Computed values

According to DFT (LDA), Co-site Mn (Mn_Co) in CoAl6 (No. 139) (1-in-5 replacement) has a mean density of states in a window of roughly ±0.4 eV centred on EF of 0.470 states/eV per atom.
According to PET-OMAD-S+D3(BJ) (machine-learned potential), InGaSSe (No. 8) has a ΔHf of -0.55 eV/atom.
According to DFT-PBE, MnAl2O4 spinel (No. 227) has a largest atomic spin magnetic moment of 4.751 μ_B. Experimentally, it has an ordered moment of 3.3 μB (spinel, for Mn, neutron diffraction).
At the DFT-PBE level, a neutral missing In atom (v_In) in YSc2InN4 (No. 99) (32 atoms/cell) shows a calculated largest Eg near the Fermi energy of 0.482 eV and a calculated highest occupied to lowest unoccupied eigenvalue gap of 0.000 eV.
At the PBE+D3(BJ) level, an atomically thin sheet of InGaSe3 (No. 160) (1 ML) (remark: doubtful) shows an electron affinity of 5.66 eV.
According to vdW-DF-cx, Au-site Cd (Cd_Au) (site 3 of 3) in AgCuAu3Sn3 (No. 6) (doped with 16.7% cadmium) has a mean density of states in a window of roughly ±0.4 eV centred on EF of 0.400 states/eV per atom.
According to TPSS, O substituting for C in Si2CGe (Pmm2) (1 in 8) (remark: doubtful: it includes the strain energy of another functional's geometry) has a ΔE_sub of -3.28 eV.
According to DFT-PBE, a (0001) surface slab of Co (thickness: approx. 10 Å) has a work function φ of 4.96 eV.